DFT results

crystal & symmetry & case & method & density of states within about 0.2 eV of the Fermi level [states/eV per atom] \\
\hline
InSn & P-6m2, No. 187 & (11-20) surface, thickness t = 14.6 Å & optPBE-vdW & 0.543 \\